Simulation summary

[rigid-ion Morse (force field)] ordered Ge0.5Si0.5O2 (Cmmm), (001) biaxial strain, ε = -1.5%: strain energy per atom = 6.305 meV atom⁻¹, avg. in-plane stress (+ = tension) = -7.830 GPa